Calculations on Cl at the (10-11)[1-210] symmetric tilt grain boundary in hcp Ru (substituting for Ru, 7.6 solute atoms per nm²) with r2SCAN (remark: the solute changed the boundary's structure) yield a shortest Cl-Ru distance of 2.22 Å, a shortest Cl-Cl distance of 2.70 Å, a Bader charge of the Cl solute of -0.50 e and an expansion normal to the boundary, relative to the clean one of -0.03 Å.
Calculations on an O atom (bonded to 1 In, 1 Ga and 1 Zn at 1.85 to 2.01 Å) in low-density amorphous InGaZnO4 (5.24 g/cm³) (quenched, defect-free, sample ID 6) with r2SCAN (remark: such values missed their lab check; a learned potential made the glass) yield a quadrupole coupling C_Q of ¹⁷O of 4.97 MHz and a field-gradient asymmetry η of 0.37.
With HSE06-D3(BJ)//r2SCAN+rVV10, we obtain for the reaction SnCl4 → SnCl3* + Cl* on amorphous HfO2 with 6.7 OH/nm² (surface cell area 1.19 nm²) (remark: r2SCAN+rVV10 missed its lab check on barriers; one patch of a glass that a learned potential made) an activation barrier (from the adsorbed state) of 0.90 eV and a transition-state energy (relative to the separated reactants) of -1.39 eV.
Calculations on bis(ethylcyclopentadienyl)ruthenium adsorbed on a full inhibitor layer of acetylacetone (enol) (bound by Hacac → C5H7O2* + ½ H2; 2.7 per nm²), less one molecule per cell, on clean (111) surface of copper (surface cell area 1.48 nm²) with r2SCAN+rVV10 (remark: the inhibitors move aside, over an unknown barrier) yield a shortest distance from the molecule's H to the surface's Cu of 2.82 Å, a height of the precursor's Ru above the undisturbed layer's top heavy atom of 0.9 Å and a net Bader charge of the adsorbed molecule of -0.06 e.
Calculations on AlHI2 adsorbed on the Mo (110) facet with detailed balance with unit sticking on r2SCAN+rVV10//rev-vdW-DF2 (remark: the same calculation in rev-vdW-DF2 missed its lab check on binding energies; a bond is so stretched that an adsorbate may be little more than its pieces; some starts fell apart, so it may be short-lived) yield a log10 of the desorption rate constant in s⁻¹ (200 °C) of -30.9, a log10 of the desorption rate constant in s⁻¹ (300 °C) of -22.6 and a log10 of the desorption rate constant in s⁻¹ (400 °C) of -16.7.
Calculations on an N atom (in C4H13N2Zr; bonded to 2 C and Zr; one of 2 alike) of the adsorbed product of the step O-Zr(NMe2)3* → O-ZrH(NMe2)2* + MeN=CH2 (earlier: Zr(NMe2)4 binds at O-H and loses NMe2 as HNMe2) on (101) surface of α-cristobalite SiO2 with a single-silanol density of 4.9 nm⁻² (adsorbed at an areal density of 0.61/nm²) with r2SCAN ΔSCF on r2SCAN+rVV10 geometries (remark: not checked against measurements; the product may have lower forms) yield a core-level N 1s binding-energy shift (relative to N bonded to 2 C and Zr in gaseous Zr(NMe2)4) of 0.17 eV, an initial-state part of the N 1s shift (relative to N bonded to 2 C and Zr in gaseous Zr(NMe2)4) of 0.73 eV and a final-state (screening) part of the N 1s shift (relative to N bonded to 2 C and Zr in gaseous Zr(NMe2)4) of -0.56 eV.
Calculations on the Zn_Si–Zn_Si center in c-silicon (spin-1/2 defect with charge +1, near-C_2h configuration) with DD-PBE0 on HSE06 geometries (remark: probably depends on the cell's size; sensitive to the k-mesh) yield a net spin on all the Si atoms of 0.90 electrons and a net spin on all the Zn atoms of 0.10 electrons.
Calculations on dissociation of adsorbed CH2CHCH into CHCHCH* and H* on Si-terminated C54 TiSi2(111) with harmonic transition-state theory on optB88-vdW//rev-vdW-DF2 (remark: the same calculation in rev-vdW-DF2 missed its lab check on barriers; the surface itself rearranges) yield a log10 of the forward rate constant in s⁻¹ (200 °C) of 6.1, a log10 of the forward rate constant in s⁻¹ (300 °C) of 7.3, a log10 of the forward rate constant in s⁻¹ (400 °C) of 8.1 and a log10 of the backward rate constant in s⁻¹ (300 °C, per site at unit coverages) of 5.9.
Calculations on a surface Ir atom (bonded to H, O and 9 Ir; 1.2 Å below the adsorbate-free surface's top heavy atom; one of 2 alike) beside reacted trisilylamine (split into H4NSi3 (on Ir and O) and 5 × H (on Ir)) on Ir(111)-(2×2) with 0.25 ML of O in fcc sites (adsorbed at an areal density of 0.98/nm²) with RPBE ΔSCF on r2SCAN+rVV10 geometries (remark: its lab check passed, but had no case like this; other products may be lower) yield a core-level Ir 4f7/2 binding energy (from the Fermi level, calibrated to one measured line) of 60.71 eV and a core-level Ir 4f7/2 binding-energy shift (relative to the substrate's own line) of -0.10 eV.
Calculations on an O atom (neighbours Ga at 1.84 Å (which has 3 O), Ga at 1.92 Å (5 O), Zn at 2.12 Å (4 O), In at 2.58 Å (6 O); 3.24 Å from the defect) at an O vacancy (charge +1; the missing O was bonded to 2 Ga and 1 Zn; nearest metals Ga at 1.9 Å, Ga at 1.9 Å, Zn at 2.8 Å, Ga at 3.2 Å and Ga at 3.3 Å) in amorphous In-Ga-Zn oxide (In:Ga:Zn = 1:3:2) with LAK on r2SCAN geometries (remark: a learned potential made the glass; this form is never the stable one in HSE06) yield a net s spin on the atom (in its PAW sphere) of 0.003 electrons and a net p spin on the atom (in its PAW sphere) of 0.080 electrons.
With r2SCAN+rVV10//rev-vdW-DF2, we obtain for the sublimation 1/2 Zr2(dmap)2(OiPr)6(s) → ZrC14H33NO4(g) (molecular crystal, SG P-1, 2 f.u./primitive cell, disordered structure treated as ordered) (remark: the same calculation in rev-vdW-DF2 missed its lab check on differences between like compounds) a static sublimation energy (no vibrations) of 179.5 kJ/mol and a sublimation enthalpy at 298 K (estimated as the static energy minus 2RT) of 174.5 kJ/mol.
With r2SCAN+rVV10, we obtain for In/Nb co-doped orthorhombic Pbcn HfO2 with 12.5% In and 12.5% Nb on the cation sites (stress-free, Hf24In4Nb4O64 SQS supercell, one configuration) (remark: not checked against measurements) an energy relative to the polar Pca21 phase of 28.4 meV per formula unit.
Calculations on an O atom (bonded to 3 In and 1 Zn at 1.95 to 2.64 Å) in amorphous In-Ga-Zn oxide (In:Ga:Zn = 2:1:2) (defect-free, quenched sample 4) with r2SCAN with semicore states (remark: such values missed their lab check; a learned potential made the glass) yield a quadrupole coupling C_Q of ¹⁷O of 2.73 MHz.
Calculations on a Zn atom (neighbours O at 1.95, 2.03, 2.09, 2.09 and 2.21 Å; nearest metal Zn at 2.67 Å; 2.82 Å from the defect) at interstitial H (charge +1; as a hydroxyl; nearest metals Zn at 2.4 Å, Zn at 2.5 Å, Zn at 2.6 Å, Zn at 2.8 Å and Zn at 2.9 Å) in amorphous oxide with a metal composition of In:Ga:Zn = 1:3:6 with LAK on r2SCAN geometries (remark: such values missed their lab check; a learned potential made the glass; includes a lasting rearrangement of the glass) yield a quadrupole coupling C_Q of ⁶⁷Zn of 2.5 MHz and a field-gradient asymmetry η of 0.74.
With HSE06 (partly with r2SCAN force constants) + T-matrix and Boltzmann transport, we obtain for Se_N in β-silicon nitride (space group P6_3/m, #176) (N site at Wyckoff 2c (3-fold axis), q = +1, without phonon–carrier scattering, defect density 1e20 cm⁻³, orientational average) (remark: the same calculation in r2SCAN missed its lab check on dopants that give free carriers; this method makes the pure crystal's conductivity far too high) a lattice thermal conductivity at 300 K (with only the defect's mass change) of 110 W/(m K).
Calculations on an ordered monolayer of the phosphonic acid C12H11O3P (R-PO(OH)2 → RPO3H* + H*, R = biphenyl-4-yl, H* on a surface anion) on alpha-phase Al2O3 with a clean exposed (0001) plane (5.11 molecules/nm², 2 per cell) with rev-vdW-DF2 (remark: protons moved, so the layer isn't quite the equation's product; includes a rearrangement of the surface) yield a mean number of bonds to the surface of 3 per molecule and a mean bond length from the molecule's O to the surface's Al of 1.83 Å.
Calculations on Li/Ga co-substituted ZnO in the layered hexagonal phase, kept flat, with cation-site fractions of 8.33% and 8.33%, respectively (stress-free, Zn40Li4Ga4O48 SQS supercell, one configuration) with r2SCAN+rVV10 yield an effective coordination number of O of 4.3 and a mean bond length of O of 2.007 Å.
Calculations on the reaction BuCCH → C6H9* + H* (by C-H scission; BuCCH = 1-hexyne) on clean (110) surface of tungsten (surface cell area 1.13 nm²) with r2SCAN+rVV10 yield a Bader charge of the reacting W atom at the transition state of 0.46 e, a Bader charge of the reacting C atom at the transition state of -0.89 e and a Bader charge of the reacting H atom at the transition state of -0.13 e.
Calculations on the gas-phase dissociative ionization e⁻ + TeI → Te + I⁺ + 2 e⁻ with r2SCAN-D4//ωB97X-D3(BJ) (remark: not checked against measurements) yield a thermochemical threshold energy at 0 K of 12.28 eV.
With ωB97M-V//r2SCAN+rVV10, we obtain for the ligand transfer F* + CCl4 → Cl* + CFCl3, which hands Cl to a top Ga atom (originally bonded to 3 F and 2 O) on β-Ga2O3(010) slab with a fluorinated surface holding 11.6 F per nm² (1.37 nm² supercell) (remark: r2SCAN+rVV10 missed its lab check on barriers; the saddle may be that of another motion; the surface is metastable, as it has a lower form) an activation barrier (from the adsorbed state) of 0.62 eV, a transition-state energy (relative to the separated reactants) of 0.01 eV and a reverse barrier (from the adsorbed products) of 0.55 eV.
With rev-vdW-DF2, we obtain for Al(N(CH3)2) adsorbate on IrAl(110) with mixed Al/Ir termination a net Bader charge on the adsorbate of 1.23 e, a work function change on adsorption (one adsorbate per 1.02 nm²) of -0.53 eV and a highest harmonic wavenumber of the adsorbate of 2986 cm-1.
With HSE06, we obtain for the V_O–H_i center in wurtzite zinc oxide (M_tot = 0 μ_B at q = +3, M_tot = 1 μ_B at q = +2, metastable state at q = +2) (remark: one charge is never the lowest (negative U); the pair isn't bound at some charges; from an extrapolated curve; such barriers missed their lab check, and real ones can be far lower) a classical capture barrier from the configuration-coordinate curves (electron capture at charge +3) of 0.01 eV, a Marcus capture barrier (electron capture at charge +3) of 0.02 eV and a Marcus capture barrier (hole capture at charge +2) of 0.14 eV.